Formula, Space group, Case, experiment, Method, Remark, Surface energy per unit area [J m-2]
N-melilite (Y₂Si₃N₄O₃), -, "(100) slab, t_film = 7.6 Å", -, DFT (PBE), -, 2.4
Li₃AgPCl, #160, "(11-20) slab, t_film = 3.5 Å", -, DFT (PBEsol), -, 0.5
Mg₂Y Laves phase, -, "(10-10) slab, t_film = 5.2 Å", -, DFT (PBEsol), -, 1.0
hexagonal trisodium bismuthide, #194, "(0001) slab, t_film = 19.3 Å", -, PET-OMAD-S (machine-learned potential), -, 0.2
MnFeAl₂, #123, "(110) slab, t_film = 4.0 Å", -, MACE-MPA-0 (machine-learned potential), -, 1.7
HfFeGe, #189, "(10-10) slab, t_film = 5.6 Å", -, CHGNet 0.3.0 (machine-learned potential), -, 1.6
lead(II) selenite (PbSeO₃), #11, "(001) slab, t_film = 19.2 Å", -, DFT (PBE), "doubtful: the cells may differ in a second way, such as a distortion that only some of them made, so their differences needn't come from the stated change", 0.1
In₃AsSb₂, #119, "(100) slab, t_film = 4.5 Å", -, PET-OMat-S (machine-learned potential), -, 0.3
lithium fluoride (LiF), #225, "(110) slab, t_film = 7.2 Å", LiF (Fm-3m): surface energy = 0.34 J/m² (experimental), rSCAN, -, 0.9
GaAl3N4, Cm, "(010) surface, 7.8 Å film", -, DFT (PBE), doubtful: it includes the strain energy of another functional's geometry, 2.1
MnFeNi, #107, "(110) slab, t_film = 5.2 Å", -, DFT (PBE), not the ground state, 2.2
Ga₂Al₃P₂As₃, #44, "(100) slab, t_film = 6.0 Å", -, DFT (PBE), -, 0.8
hawleyite (cadmium monosulfide), -, "(110) slab, t_film = 12.4 Å", -, DFT (PBE), doubtful: it includes the strain energy of another functional's geometry, 0.4
beta-tritin tetranitride, -, "(0001) slab, t_film = 5.2 Å", -, DFT (r2SCAN), doubtful: it includes the strain energy of another functional's geometry, 1.9
PtNiGeSi, #11, "(010) slab, t_film = 7.2 Å", -, DFT (PBE), -, 1.4
NbRu₂Al, #123, "(110) slab, t_film = 6.5 Å", -, DFT (PBE), doubtful: it includes the strain energy of another functional's geometry, 2.2